Calculated properties

InGaNAs (Pm), 1 + 1 superlattice by GGA-PBEsol -> mean distance from Ga to its nearest neighbour 2.000 Å, mean distance from In to its nearest neighbour 2.221 Å